band alignment (HSE06, as a correction to r2SCAN) predicts that a (001)-oriented surface of InScF6 (space group P2/c, no. 13) (against: InP) has a barrier for electrons from InP by HSE06 of -0.21 eV, a barrier for holes from InP by HSE06 of 6.74 eV and a limiting barrier from InP by HSE06 of -0.21 eV. band alignment (HSE06, as a correction to r2SCAN+rVV10) predicts that Bi(IO$_3$)$_2$Br(10$\bar{1}$) surface (space group C2) (against: InP) has a barrier for electrons from InP by HSE06 of 0.18 eV, a barrier for holes from InP by HSE06 of 2.08 eV and a limiting barrier from InP by HSE06 of 0.18 eV.